Simulation summary

Ca2 Hf1 N4 Zr1 in #10
functional: r²SCAN
electron effective mass along a direction 12° from [10−1]: 0.31 m₀
me* along b: 0.33 m₀
electron effective mass along a direction 10° from [101]: 0.34 m₀

Cr1 O3 Rb2 in #15
functional: r2SCAN+U
me* at 3° from the ab-plane normal: 3.8 m₀
me* along b: 20 m₀
effective mass of electrons at an angle of 3° to the crystallographic a axis: 34 m₀

Dy1 I6 K2 Tl1 in #146
functional: r2SCAN+rVV10
effective mass of electrons in the (001) plane: 1.0 m₀
electron effective mass along the c axis: 0.87 m₀

As2 Rh1 Si3 in #1
functional: r²SCAN
electron effective mass along a direction 25° from [110]: 0.19 m₀
electron effective mass along a direction 5° from [011]: 0.34 m₀
effective mass of electrons at an angle of 23° to the crystallographic a axis: 0.50 m₀

Ag1 B2 Ba2 O6 in #12
functional: r²SCAN
me* along b: 0.34 m₀

O5 Ra3 Si1 in #140
functional: r²SCAN
effective mass of electrons in the (001) plane: 0.33 m₀
electron effective mass along the c axis: 0.30 m₀

K2 Pb1 Se4 U1 in #10
functional: r2SCAN+rVV10
me* along b: 2.7 m₀
electron effective mass along the c axis: 6.2 m₀

Br3 Cl1 Li4 in #31
functional: r²SCAN
electron effective mass along the c axis: 0.44 m₀
me* along b: 0.45 m₀
electron effective mass along a: 0.45 m₀

Cs4Au2HBr in P2/m
functional: r2SCAN+rVV10
electron effective mass at 4° from the normal to the bc plane: 0.54 m₀
me* along b: 0.56 m₀
electron effective mass along a direction 4° from [001]: 1.3 m₀

As1 Ga1 Ge1 S1 in #156
functional: r2SCAN+rVV10
effective mass of electrons in the (001) plane: 0.28 m₀
electron effective mass along the c axis: 0.34 m₀

Sr2CeNpAs4 in P2/m
functional: r2SCAN+rVV10
me* along b: 27 m₀
electron effective mass along the c axis: 28 m₀

C24H22ClNO3 in P1
functional: r2SCAN+rVV10
electron effective mass along a direction 14° from [011]: 15 m₀
electron effective mass at 19° from the normal to the bc plane: 40 m₀

Li2 Na2 O6 Te1 Zn1 in #5
functional: r²SCAN
me* along b: 0.45 m₀
conduction-band effective mass along the bc-plane normal: 0.47 m₀
electron effective mass along the c axis: 0.49 m₀

Na5 O5 Ru1 in #12
functional: r²SCAN
me* along b: 0.11 m₀
me* at 27° from the ab-plane normal: 6.6 m₀

Fe4 K1 Rb1 S6 in #38
functional: r²SCAN
electron effective mass along a: 11 m₀
me* along b: 17 m₀
electron effective mass along the c axis: 18 m₀

F1 Li1 Mn1 O4 S1 in #2
functional: r2SCAN+U
conduction-band effective mass 14° off the ac-plane normal: 0.53 m₀
electron effective mass along a direction 12° from [001]: 0.61 m₀
electron effective mass at 11° from the normal to the bc plane: 0.66 m₀

Cu1 Se7 Si1 Y3 in #173
functional: r²SCAN
effective mass of electrons in the (001) plane: 0.79 m₀
electron effective mass along the c axis: 0.80 m₀

CaO2 in I4/mmm
functional: r²SCAN
effective mass of electrons in the (001) plane: 3.1 m₀
electron effective mass along the c axis: 0.68 m₀

Cd1 Fe1 I4 in #82
functional: r2SCAN+U+rVV10
effective mass of electrons in the (001) plane: 15 m₀
electron effective mass along the c axis: 10 m₀

Co3TeO6 in C2/c
functional: r2SCAN+U
me* along b: 0.38 m₀
me* at 14° from the ab-plane normal: 0.40 m₀
effective mass of electrons at an angle of 14° to the crystallographic a axis: 0.44 m₀

Cl4 F2 K2 V1 in #12
functional: r2SCAN+U+rVV10
electron effective mass at 18° from the normal to the bc plane: 14 m₀
me* along b: 19 m₀
electron effective mass along a direction 18° from [001]: 20 m₀

C10H15Br2N3Zn in #2
functional: r2SCAN+rVV10
electron effective mass at 24° from the normal to the bc plane: 2.9 m₀
electron effective mass along a direction 15° from [1−1−1]: 5.3 m₀
electron effective mass along a direction 9° from [01−1]: 7.6 m₀

(C8H14N2)Cl2 in P-1
functional: r2SCAN+rVV10
effective mass of electrons at an angle of 3° to the crystallographic a axis: 1.1 m₀
electron effective mass along a direction 11° from [111]: 9.1 m₀
electron effective mass along a direction 25° from [01−1]: 25 m₀

Bi1 Cl6 Cs1 Ge1 in #149
functional: r2SCAN+rVV10
effective mass of electrons in the (001) plane: 0.78 m₀
electron effective mass along the c axis: 2.3 m₀